At the SCAN level, TaCrCN in Pmm2 (remark: doubtful: it includes the strain energy of another functional's geometry) shows a formation energy of -0.47 eV per atom. At the DFT (PBEsol) level, SnC in R3m shows a formation energy of 0.75 eV per atom. At the AM05 level, LiNaBr2 in P4/mmm (remark: doubtful: it includes the strain energy of another functional's geometry) shows a formation energy of -1.51 eV per atom. According to r2SCAN meta-GGA, HfTi5Si6 in Pmmm has a formation energy of -0.50 eV per atom. At the SevenNet-0 (machine-learned potential) level, Ni4MnGe3 in I4/mmm shows a formation energy of -0.12 eV per atom. At the DFT-LDA level, KPCO in R3m shows a formation energy of -0.60 eV per atom. According to MACE-MPA-0 (machine-learned potential), RuMoGe2Si2 in Amm2 has a formation energy of -0.22 eV per atom. At the revPBE level, SnGeTe2 in Cm shows a formation energy of -0.19 eV per atom. At the DFT (PBEsol) level, CsGeFI2 in Pm shows a formation energy of -1.47 eV per atom. At the DFT (PBEsol) level, Al8As7Bi in Pmm2 shows a formation energy of -0.34 eV per atom. At the vdW-DF-C09 level, BiSe in P6_3mc shows a formation energy of 0.00 eV per atom. Experimentally, BiSe (P-3m1) has a formation enthalpy of -0.228 eV/atom (298.15 K, solution calorimetry). According to PBE+D3(BJ), Hf3S5Se in P3m1 has a formation energy of -1.64 eV per atom. According to DFT (PBEsol), NaCl-type RbBr has a formation energy of -1.86 eV per atom. In the lab, it shows a formation enthalpy of -389 kJ/mol (298 K). According to DFT (PBE), MnNiAgCd in P4mm has a formation energy of 0.23 eV per atom. According to RPBE, Li4CoZnIn2 in R3m (remark: doubtful: it includes the strain energy of another functional's geometry) has a formation energy of -0.10 eV per atom. According to DFT (PBEsol), Sr2HfTiO6 in P4/mcc (remark: doubtful: it includes the strain energy of another functional's geometry) has a formation energy of -3.39 eV per atom.